DFT results

GaAl2N3 in P3m1, -2% uniaxial strain along [0001]
functional: DFT-PBEsol
volume: 11 Å³ per atom

Al2LaInSi in I4mm
functional: PET-OMat-S (machine-learned potential)
remark: doubtful: it relaxed to a cell whose proportions differ from the given one's by over 8%
volume: 22 Å³ per atom